Formula, Symmetry, System, Method, Ionization potential (semilocal DFT) [eV], Semi-local DFT electron affinity (EA) [eV]
rhombohedral GaScCO(11-20) surface, R3m, -, r²SCAN+rVV10, 3.74, 2.38
Li4SnS4, I222, (001) surface, r²SCAN+rVV10, 4.65, 2.68
chalcopyrite GaCuS2(110) surface, I-42d, -, r²SCAN+rVV10, 5.38, 3.97
monoclinic ordered Li2Hg0.25Cd0.75Cl4(001) surface, Pm, -, r²SCAN+rVV10, 8.41, 5.51
GeO, Pnma, (100) surface, r²SCAN+rVV10, 5.00, 3.48
SrGa2Se4, Cccm, (011) surface, r²SCAN+rVV10, 6.22, 4.06
cubic CoTl2LiCl6(210) surface, Fm-3m, -, r²SCAN+rVV10, 6.85, 5.52
half-Heusler RhHfSb(110) surface, -, -, r²SCAN+rVV10, 4.34, 3.10
tetragonal CuBS2(110) surface, I-42d, -, r²SCAN+rVV10, 5.33, 3.43
hexagonal Mo2ZrPbS6(0001) surface, P63/mcm, -, r²SCAN, 3.92, 3.26
GaTeCl, Pnnm, "(010) surface, against: Si", r²SCAN+rVV10, 6.77, 4.24
tetragonal Zr3PbSi4O16(100) surface, P-4m2, -, r²SCAN+rVV10, 8.15, 5.80
triclinic In2K2Rb2O3(010) surface, P-1, -, r²SCAN+rVV10, 1.83, 0.82
TlPb2Cl7, P21/m, (001) surface, r²SCAN+rVV10, 8.21, 5.89
hexagonal NaK2P(0001) surface, P63/mmc, -, r²SCAN+rVV10, 2.02, 1.20
monoclinic HgS2O7(010) surface, P21/c, -, r²SCAN+rVV10, 8.87, 5.62
cubic TaAg3Se4(110) surface, P-43m, -, r²SCAN+rVV10, 4.90, 3.04
monoclinic AuBO3(100) surface, C2/c, -, r²SCAN+rVV10, 7.55, 6.16
orthorhombic VPbO3Cl(001) surface, Pnma, -, r²SCAN+rVV10, 7.70, 5.41
ilmenite-type SnZnO3(11-20) surface, R-3, -, r²SCAN+rVV10, 8.08, 5.88
HfBrCl, P-3m1, (0001) surface, r²SCAN+rVV10, 3.85, 2.94
tetragonal SnInF3(001) surface, P4/nmm, against: Si, r²SCAN+rVV10, 5.94, 2.54
trigonal Zn3PbLi2Cl12(0001) surface, P-31m, -, r²SCAN+rVV10, 8.31, 6.39
rhombohedral PIBr4(0001) surface, R-3m, -, r²SCAN+rVV10, 6.31, 4.93